DFT results

hexagonal MoNbRu4 (P-6m2, #187) | HISS | average DOS within approximately ±0.2 eV of the Fermi level 0.229 states/eV per atom
monoclinic ordered Zr0.5Ti0.5Te2 (P2/m, #10), -3% strain applied along the [001] axis | rVV10 (remark: doubtful) | average DOS within approximately ±0.2 eV of the Fermi level 0.388 states/eV per atom
orthorhombic NiTaTi (Fmmm, #69) | r²SCAN | average DOS within approximately ±0.2 eV of the Fermi level 0.989 states/eV per atom | isotropically averaged Drude plasma energy 3.476 eV | direction-averaged ρλ 11.81 10⁻¹⁶ Ω m²
cubic In2YZr (Fm-3m, #225) | r2SCAN+D3(BJ)-ATM | average DOS within approximately ±0.2 eV of the Fermi level 1.126 states/eV per atom | average Fermi velocity 3.057 10⁵ m/s
tetragonal ordered Hf0.5Zr0.5VGe (I4mm, #107), constrained to the HfZrNb2Ge2 lattice | GGA-PBEsol | average DOS within approximately ±0.2 eV of the Fermi level 0.609 states/eV per atom
tetragonal Au4Cu2Ga (I4/mmm, #139) | r2SCAN-L | average DOS within approximately ±0.2 eV of the Fermi level 0.289 states/eV per atom
tetragonal Mg4SnZn (P4/mmm, #123) | GGA-PBEsol | average DOS within approximately ±0.2 eV of the Fermi level 0.344 states/eV per atom | G_VRH 24.01 GPa | VRH-averaged elastic modulus E 60.46 GPa | stiffness matrix element C11 78.09 GPa | stiffness matrix element C12 21.35 GPa | stiffness matrix element C13 24.88 GPa
B2 RuSi | r²SCAN | average DOS within approximately ±0.2 eV of the Fermi level 0.100 states/eV per atom
hexagonal AlSe (P63/mmc, #194) | LDA | average DOS within approximately ±0.2 eV of the Fermi level 0.330 states/eV per atom | average Fermi velocity 7.279 10⁵ m/s
LaAg3Al (Cm) | r2SCAN+SOC (remark: doubtful: it relaxed to a cell whose proportions differ from the given one's by over 8%) | average DOS within approximately ±0.2 eV of the Fermi level 0.495 states/eV per atom
hexagonal OZr (P-62m, #189) | BLYP | average DOS within approximately ±0.2 eV of the Fermi level 0.064 states/eV per atom
monoclinic CNV2Zr2 (P2/m, #10) | SG4 | average DOS within approximately ±0.2 eV of the Fermi level 0.650 states/eV per atom